Task: estimate the DFT-LDA result for barium antimonate (BaSb2O6) [#162] (remark: doubtful: it includes the strain energy of another functional's geometry).
Answer: formation energy per atom -2.22 eV atom⁻¹

Task: estimate the PET-OMAD-S (machine-learned potential) result for ordered Cd0.6Mg0.4S0.6Te0.4 [#119].
Answer: formation energy per atom -0.74 eV atom⁻¹

Q: What does r²SCAN+rVV10 give for Sc4RuCu2Zn [#166]?
A: The formation energy per atom is -0.42 eV atom⁻¹.

Q: What does PET-OMat-S (machine-learned potential) give for TiMoMgC [#186]?
A: The formation energy per atom is -0.28 eV atom⁻¹.

Task: estimate the r²SCAN+D3(BJ) result for PdGeTe4 [#10].
Answer: formation energy per atom -0.13 eV atom⁻¹

Q: What does MS1 give for CaYZn2Ga2 [#164] (remark: doubtful: it includes the strain energy of another functional's geometry)?
A: The formation energy per atom is -0.54 eV atom⁻¹.

Q: What does DFT (PBEsol) give for YLu2Ag3 [#123]?
A: The formation energy per atom is -0.33 eV atom⁻¹.

Q: What does rev-vdW-DF2 give for Zr2TiS6 [P-31c]?
A: The formation energy per atom is -1.61 eV atom⁻¹.

Q: What does HSE06+D3(BJ) give for SnMo3S2Se6 [#187] (remark: doubtful: it includes the strain energy of another functional's geometry)?
A: The formation energy per atom is -0.55 eV atom⁻¹.

Task: estimate the DFT (PBEsol) result for Tb3ZrP4 [#65].
Answer: formation energy per atom -1.60 eV atom⁻¹

Task: estimate the SevenNet-0 (machine-learned potential) result for indium disilicate (In2Si2O7) [#11].
Answer: formation energy per atom -2.22 eV atom⁻¹

Q: What does SevenNet-l3i5 (machine-learned potential) give for VNiSi [#194]?
A: The formation energy per atom is -0.53 eV atom⁻¹.

Q: What does OFR2 give for Ag6InSb [#139]?
A: The formation energy per atom is 0.03 eV atom⁻¹.

Q: What does DFT (PBEsol) give for CoNiB [#39]?
A: The formation energy per atom is -0.31 eV atom⁻¹.

Q: What does PET-MAD-S 1.6 (machine-learned potential) give for ordered Cs1.5Rb0.5KAs [#156]?
A: The formation energy per atom is -0.44 eV atom⁻¹.

Q: What does RPA@r²SCAN give for cadmium selenide (CdSe) [#194] (started as C2/m)?
A: The formation energy per atom is -0.63 eV atom⁻¹.
When CdSe (hexagonal, P63mc) is measured, the formation enthalpy is -144.8 kJ/mol (298 K).

Task: estimate the WC result for LiGaSe2 [I-42d] (remark: doubtful: it includes the strain energy of another functional's geometry).
Answer: formation energy per atom -0.88 eV atom⁻¹

Q: What does r2SCAN meta-GGA give for Sr2ZnPBi [P21/m]?
A: The formation energy per atom is -1.00 eV atom⁻¹.

Task: estimate the SG4 result for Pt3Cu2Al [#65].
Answer: formation energy per atom -0.52 eV atom⁻¹

Task: estimate the MS2 result for CoNi2Zn [#123].
Answer: formation energy per atom -0.10 eV atom⁻¹

Q: What does DFT (PBEsol) give for Pd4Ag2AlZn [#123]?
A: The formation energy per atom is -0.49 eV atom⁻¹.

Q: What does vdW-DF2 give for Ge5Si10C [#156] (remark: doubtful: it includes the strain energy of another functional's geometry)?
A: The formation energy per atom is 0.21 eV atom⁻¹.

Q: What does DFT (PBEsol) give for TaNbGaC [#6]?
A: The formation energy per atom is -0.60 eV atom⁻¹.

Task: estimate the r2SCAN meta-GGA result for TiFeO3 [#161].
Answer: formation energy per atom -2.56 eV atom⁻¹
Experimentally, TiFeO3 (ilmenite, R-3) has a formation enthalpy of -2.502 eV/atom.

Task: estimate the DFT (PBEsol) result for ordered In2.5Al0.5N2As [#156].
Answer: formation energy per atom -0.03 eV atom⁻¹

Task: estimate the r2SCAN meta-GGA result for PbBi2S4 [#166] (remark: doubtful: it includes the strain energy of another functional's geometry).
Answer: formation energy per atom -0.49 eV atom⁻¹

Task: estimate the rev-vdW-DF2 result for GaBSb2 [Aem2].
Answer: formation energy per atom 0.47 eV atom⁻¹

Q: What does DFT-LDA give for MgPt2 [#227]?
A: The formation energy per atom is -0.54 eV atom⁻¹.

Q: What does MACE-MPA-0 (machine-learned potential) give for Mn4FePtNi4 [#99]?
A: The formation energy per atom is -0.04 eV atom⁻¹.

Q: What does SevenNet-0 (machine-learned potential) give for TaTiRu3Co3 [#115]?
A: The formation energy per atom is -0.22 eV atom⁻¹.

Q: What does DFT (PBEsol) give for SrScSb [I4/mmm]?
A: The formation energy per atom is -0.84 eV atom⁻¹.

Q: What does DFT-LDA give for MgLi5 [#189] (remark: doubtful: it includes the strain energy of another functional's geometry)?
A: The formation energy per atom is -0.03 eV atom⁻¹.